Q: What does r²SCAN give for Ti₄C₃N (space group R3̄m, #166)?
A: The D_calc is 5.03 g cm⁻³, the ΔE vs. competing phases is 6 meV/atom, the cohesive energy is 7.04 eV per atom and the density of states at the Fermi level is 0.18 per eV per atom.

Task: estimate the Boltzmann equation in PET-OMat, on a structure that the potential relaxed and DFT didn't result for thallium manganese gallium oxide (TlMnGaO₅) (space group Pbam, #55) (temperature: 300).
Answer: relative weight of the Wigner coherence term in κ_lat at 300 K (BTE with an ML interatomic potential) 28.21 %, fraction of the scattering of heat-carrying phonons arising from four-phonon (4ph) processes at 300 K in a Boltzmann transport calculation with a machine learning interatomic potential (MLIP) 11.4 %, Λ_50 at 300 K (phonon BTE, MLIP) 4.5 nm, MLIP lattice thermal conductivity in the a direction at 300 K from the phonon BTE 1.72 W/m·K, lattice thermal conductivity along the b axis at 300 K from the Boltzmann transport equation with a machine-learning potential 1.80 W/m·K and MLIP-based BTE lattice thermal conductivity along c at 300 K 2.80 W/m·K

Q: What does HSE06 give for Cs2Pb2O3 (space group I213)?
A: The volume per atom is 28 Å³/atom.

Task: estimate the r²SCAN result for Cs₂NaP₃O₉ (space group R3, #146).
Answer: calculated bandgap energy 5.8 eV